First-principles data

Formula; Symmetry; System; experiment; Method; Remark; Result
ScGeIO6; P312; -; -; M05; doubtful: the cell's symmetry or starting geometry may have kept it from a lower structure; "onset energy of strong light absorption (abs. coeff. 10/μm) 4.274 eV; R(589 nm) 11.94 %; index of refraction n for 589 nm light 2.056; 589 nm extinction coefficient 0.000; index of refraction n for 193 nm light 2.671; 193 nm extinction coefficient 0.263"
Ca2Sc3S6; C2/m; -; -; HSE06; -; theoretical energy gap 0.0 eV
SnPbAs2; R3m; -; -; HSE12; -; "D(E) averaged from about 0.2 eV below to about 0.2 eV above EF 0.356 states/eV per atom; mean Fermi velocity ⟨vF⟩ 8.739 10⁵ m/s"
AuSe2Br6; P-1; at 3 GPa; -; r2SCAN+D3(BJ); doubtful; maximum first-shell Br–neighbour separation r_max 2.567 Å
Hf10Al6N; P-31m; -; -; PET-OMat-S (machine-learned potential); without LO-TO splitting; ω_max(Γ) 410 cm^-1
VAg2; Immm; -; -; PBEsol+DMFT; not the ground state; "maximum long-time d-shell magnetic moment in the paramagnetic phase 2.662 μB; max. instantaneous d moment 3.078 μB"
γ′-TaCo3; -; -; a = 3.647 Å (α, Cu3Au type, metastable phase, X-ray diffraction), density = 12.25 g/cm³ (α, Cu3Au type, X-ray density, metastable phase, X-ray diffraction); r²SCAN; -; "lattice constant a 3.602 Å; density ρ 12.71 g cm⁻³; ⟨dNN⟩ 2.547 Å; minimum first-shell coordination distance d_min of Ta 2.547 Å; maximum first-shell Ta–neighbour separation r_max 2.547 Å"
HfWZr2Si4; Pmm2; on the lattice of HfWTi2Si4; -; PBEsol; -; "⟨dNN⟩ 2.608 Å; average distance from the Zr site to its 12 nearest neighbors 2.812 Å"
TaCoNiPt; F-43m; -; -; LDA; -; "D(E) averaged from about 0.2 eV below to about 0.2 eV above EF 0.595 states/eV per atom; mean Fermi velocity ⟨vF⟩ 3.254 10⁵ m/s"
Ca2NiN2; C2/m; -; -; HSE06; -; heat of formation -0.5 eV atom⁻¹
CaLaCo2Si4; Amm2; -; -; PBEsol; -; volume 17 A^3/atom
C40 tantalum disilicide; -; -; formation enthalpy = -28.5 kcal/mol (hexagonal, 298 K); SCAN; doubtful: it includes the strain energy of another functional's geometry; heat of formation -0.4 eV atom⁻¹
Fe4Ir; I4/m; +1.2% biaxial strain in the (100) plane; -; r²SCAN; -; net magnetic moment μ 2.4 μ_B/atom
AuCu2GaS4; C2; -; -; PBEsol+DMFT; -; "maximum long-time d-shell magnetic moment in the paramagnetic phase 0.021 μB; max. instantaneous d moment 0.428 μB; quasiparticle mass enhancement 1/Z 1.007"
Cu4Hg2SnGeSe8; Amm2; -; -; r²SCAN; -; "lattice constant a 8.252 Å; unit-cell parameter b 8.251 Å; unit-cell edge length c 11.27 Å; density ρ 6.397 g cm⁻³; ⟨dNN⟩ 2.458 Å; minimum first-shell coordination distance d_min of Se 2.411 Å"
Ag3Cu2NiSn2; R3m; at 16 GPa; -; PBEsol; -; volume 14 A^3/atom
Y2CuAgSe4; Pm; +2.4% biaxial strain in the (001) plane; -; HSE06; -; theoretical energy gap 2.2 eV
InGa2AlAs4; Pm; -0.75% uniaxial strain along [100]; -; r²SCAN; -; maximum first-shell Ga–neighbour separation r_max 2.504 Å
FeNi9Li2; P4/mmm; -; -; PET-OMat-S (machine-learned potential); -; heat of formation 0.0 eV atom⁻¹
LaY2ScP4; Imma; -0.75% biaxial strain in the (001) plane; -; PBEsol; -; volume 22 A^3/atom
VMo2Mn6Si3; C2/m; -; -; HISS; -; D(E) averaged from about 0.4 eV below to about 0.4 eV above EF 0.587 states/eV per atom
ZrFe2Pd9; P4/mmm; -; -; r²SCAN; -; theoretical energy gap 0.0 eV
W2Ta3Ni; Cm; -; -; TASK; -; D(E) averaged from about 0.2 eV below to about 0.2 eV above EF 0.711 states/eV per atom
CsRb2MnO4; I-42m; -; -; LDA; doubtful; harmonic mean of the directional hole effective masses 4.752 m0